DFT results

Crystal & Space group & System & Theory & Quadrupole coupling eQVzz/h of ²⁷Al [MHz] & Net spin on the atom (in its Voronoi cell) [electrons] \\
\hline
wurtzite AlN & P63mc & C on N's site next to S on N's site, charge +1, spin 1/2, about Cs symmetry, nucleus: Al with 3 N at 1.87 to 1.89 Å and 1 C at 2.03 Å, 2.03 Å from the atom with the most spin & PBEsol on HSE06 geometries & 7.97 & 0.063 \\